Computed values

According to rev-vdW-DF2, TaPtSe₄ (P3̄m1, trigonal) (superlattice with a 2 + 2 repeat) has a formation energy of -0.5 eV/atom. At the r2SCAN+rVV10 level, Sc₂AsSb (R3̄m, rhombohedral) (remark: doubtful: it includes the strain energy of another functional's geometry) shows a formation energy of -1.4 eV/atom.